Simulation summary

r2SCAN predicts that ordered MnGa₀.₅Al₀.₅(110) in Pmmm, orthorhombic (13.0 Å film) (remark: doubtful: it includes the strain energy of another functional's geometry) has a surface formation energy of 1.37 J m⁻².
r2SCAN predicts that the (110) surface of VNiSi in F-43m (3.9 Å film) (remark: doubtful: it includes the strain energy of another functional's geometry) has a surface formation energy of 2.13 J m⁻².